DFT results

optB86b-vdW on r²SCAN geometries predicts that a substitutional Re impurity at the Al site in V2AlC (P63/mmc, hexagonal) (remark: not checked against measurements) has a Re impurity formation energy, referenced to bulk Re and bulk Al of 1.01 eV.
r²SCAN+rVV10 predicts that the reaction O-SiH(NMe2)2* + H2O → O-SiH(NMe2)(OH)* + HNMe2 (co-reactant's ligand exchange; following O-H* + SiH(NMe2)3 → O-SiH(NMe2)2* + HNMe2; the grafted Si is bonded to one O of the surface) on hydroxylated α-Al2O3(0001), with 15.3 bridging OH per nm² (1.37 nm² cell) has a highest occupied level of the slab relative to the vacuum level before the reaction of -4.97 eV, a slab LUMO energy relative to vacuum before the reaction step of -0.59 eV and an out-of-plane dipole moment change per cell from the starting surface to the transition state (outward positive) of -0.33 e Å.